Computed values

[SG4] LiCl2 (P-1), (100) surface, 14.0 Å film: calculated smallest direct gap = 2.714 eV
[HSE12] In4Se3S (Pm), sheet, 2 layers: calculated smallest direct gap = 2.235 eV
[r²SCAN+D3(BJ)] Al1 In4 P2 Sb3 (Imm2): calculated smallest direct gap = 0.389 eV
[r²SCAN] Ca1 Ni2 Sb2 Zr1(11-20) surface (R3m), 8.7 Å thin film: calculated smallest direct gap = 0.302 eV